Within PBEsol, Ta₂ReC₂ (I4/mmm, tetragonal) is found to have an atomic volume of 11.8 Å³/atom.
ZrNiCu2 (C2) was studied in r²SCAN, where its density equals 8.37 g/cm³, its decomposition energy (negative if stable) equals 51 meV atom⁻¹, its atomisation energy per atom equals 4.76 eV atom⁻¹ and its electronic DOS g(E_F) equals 0.45 per eV per atom.
Ru₇C (P3m1, trigonal) was studied in r²SCAN, where its total magnetic moment per atom equals 0.00 μB per atom.
Within r²SCAN, BaHfTe₂ (Pm, monoclinic) is found to have an atomic volume of 36.8 Å³/atom.
Co₅Ge (R32, rhombohedral) was studied in r²SCAN, where its enthalpy of formation equals 0.04 eV atom⁻¹.
PtAlCrSe₄ (P2₁/m, monoclinic) was studied in r²SCAN+rVV10, where its density equals 6.10 g/cm³, its decomposition energy (negative if stable) equals 166 meV atom⁻¹ and its atomisation energy per atom equals 4.11 eV atom⁻¹.
Sr₂CuTaO₆ (I4/m, tetragonal) was studied in r²SCAN+U, where its maximum atomic magnetic moment μ_max equals 1.03 μ_B, its magnetisation μ_0M equals 0.00 T and its energy gain of the FM state over the most stable alternative spin configuration equals -85 meV per magnetic atom.
KBa₂Be₂(BC₄O₁₂)(CO₃)₂ (I4̄2d, tetragonal) was studied in HSE06, where its density equals 3.06 g/cm³ and its decomposition energy (negative if stable) equals 26 meV atom⁻¹.
LiNiO2 (I41/amd) was studied in r²SCAN+U, where its energy gain of the FM state over the most stable alternative spin configuration equals -7 meV per magnetic atom.
Within r²SCAN, ScPd2Ge (Fm-3m) is found to have a density of 8.58 g/cm³, a decomposition energy (negative if stable) of 92 meV atom⁻¹, an atomisation energy per atom of 4.81 eV atom⁻¹ and an electronic DOS g(E_F) of 0.43 per eV per atom.
Within r²SCAN+rVV10, PdAg₂S (010) (Cmcm, orthorhombic) is found to have a surface energy per unit area of 0.99 J m-2.
AgCuSF₆ (Cmcm, orthorhombic) was studied in r²SCAN+rVV10, where its density equals 4.14 g/cm³, its decomposition energy (negative if stable) equals 230 meV atom⁻¹ and its atomisation energy per atom equals 3.17 eV atom⁻¹.
Within r²SCAN, Fe₃Co₄ (010) (C2/m, monoclinic) is found to have a vacuum work function of 4.85 eV.
Within r²SCAN, Ca₃Zr₄As₃ (Im3̄m, cubic) is found to have a density of 4.76 g/cm³, a decomposition energy (negative if stable) of 306 meV atom⁻¹, an atomisation energy per atom of 4.49 eV atom⁻¹ and an electronic DOS g(E_F) of 0.65 per eV per atom.
Within r²SCAN+U, ZrTiO3 (P212121) is found to have a maximum atomic magnetic moment μ_max of 1.21 μ_B, a magnetisation μ_0M of 0.10 T and an energy gain of the FM state over the most stable alternative spin configuration of -6 meV per magnetic atom.
Mn₆Si₂B (112̄1) (P6̄2m, hexagonal) was studied in r²SCAN, where its surface energy per unit area equals 1.91 J m-2.
CaFeIn₃O₄ (R3m, rhombohedral) was studied in r²SCAN, where its density equals 5.11 g/cm³, its decomposition energy (negative if stable) equals 185 meV atom⁻¹ and its atomisation energy per atom equals 4.39 eV atom⁻¹.
Within r²SCAN, LiSr2FeN2 (P42/mmc) is found to have an energy by which the lowest altermagnetic ordering is favored over its best non-AM competitor of -12.5 meV per magnetic atom.
Within r²SCAN, Al₅Ta₄O₉ (P3̄, trigonal) (spin polarization neglected) is found to have an enthalpy of formation of -2.53 eV atom⁻¹.
TiV₂N₃ (010) (Immm, orthorhombic) was studied in r²SCAN, where its vacuum work function equals 3.07 eV.
Within r²SCAN, Mn₃Pd (Pm3̄n, cubic) is found to have a calculated E_g of 0.00 eV.
Within r²SCAN+U, LaMo₂O₆ (Pc, monoclinic) is found to have a maximum altermagnetic spin splitting of 0.06 eV, an average altermagnetic spin splitting of 0.011 eV and an energy by which the lowest altermagnetic ordering is favored over its best non-AM competitor of 4.6 meV per magnetic atom.
Within HSE06, Th₂HfZr₃Se₆S₆ (P1̄, triclinic) is found to have a calculated minimum direct energy gap of 1.03 eV and a calculated fundamental gap including spin–orbit effects of 0.99 eV.
Mn₃RhB (Pm3̄m, cubic) was studied in r²SCAN, where its calculated E_g equals 0.00 eV.
Within r²SCAN, Fe₇Co₈In (Pm3̄m, cubic) is found to have a bulk modulus B of 196 GPa.
theta-CuGa₂ was studied in r²SCAN, where its enthalpy of formation equals -0.08 eV atom⁻¹.
NbWMn₆ (Cm, monoclinic) was studied in r²SCAN, where its enthalpy of formation equals 0.09 eV atom⁻¹.
CaTiP2O6 (P21) was studied in r²SCAN+U, where its atomic volume equals 12.8 Å³/atom.
Within r²SCAN+rVV10, YPtTiTe5 (P3) is found to have an atomic volume of 28.5 Å³/atom.
Nb₂MoTe₄ (P1̄, triclinic) was studied in r²SCAN+rVV10, where its density equals 7.92 g/cm³, its decomposition energy (negative if stable) equals 109 meV atom⁻¹, its atomisation energy per atom equals 4.58 eV atom⁻¹ and its electronic DOS g(E_F) equals 0.41 per eV per atom.
Within HSE06, TbMnAsTe (Pmmn, orthorhombic) (remark: 4f levels left out) is found to have a calculated E_g of 0.61 eV.
GeBN2Cl (P3) was studied in r²SCAN+rVV10, where its density equals 3.12 g/cm³, its decomposition energy (negative if stable) equals 98 meV atom⁻¹ and its atomisation energy per atom equals 5.09 eV atom⁻¹.